HSE03 run on Ta3Ga2N (P4132) finished: calculated Eg = 0.00 eV
HSE06 run on Sc₂Zr₂Ag(110) surface (No. 139), thickness t = 6.7 Å finished: calculated Eg = 0.00 eV
HISS run on SrSn₂Te₃(112̄0) surface (No. 164), thickness t = 4.5 Å finished: calculated Eg = 2.47 eV
HSE06 run on YNi2Zn (Pmma), (001) surface, 13.0 Å film finished: calculated Eg = 0.00 eV
LDA run on Cs₂CuBrCl₆(100) surface (No. 139), thickness t = 15.0 Å finished: calculated Eg = 0.52 eV
HSE06 run on BaPt2P (Fddd) finished: calculated Eg = 0.00 eV
HSE06+D3(BJ) run on GeSeTe (P3m1), sheet, 1 layer finished: calculated Eg = 0.00 eV
LDA run on BaCuCrAs₂(100) surface (No. 119), thickness t = 8.1 Å finished: calculated Eg = 0.00 eV